Computed values

| compound | symmetry | case | experimental value | functional | result |
|---|---|---|---|---|---|
| rhombohedral Sn3PtS7Se | R3m | neutral Pt(Sn) center, 24-atom cell, from the pure elements | - | PBEsol | formation energy -0.1 eV |
| trigonal ordered Al0.5Ga0.5N | P3m1 | - | - | PBEsol | lattice parameter along the a axis 3.146 Å; c 5.096 Å; ρ 4.741 g/cm³; average nearest-neighbor distance ⟨dNN⟩ 1.909 Å; min. internuclear distance 1.898 Å |
| L12 HfRh3 | - | - | band gap = 0 eV (Cu3Au type, a metal, no gap) | optB86b-vdW | theoretical energy band gap 0.0 eV |
| orthorhombic HfPdSi(001) surface | Pnma | 11.3 Å film | - | r²SCAN | average nearest-neighbor distance ⟨dNN⟩ 2.558 Å; slab thickness between the outermost nuclei 9.912 Å; min. internuclear distance 2.446 Å |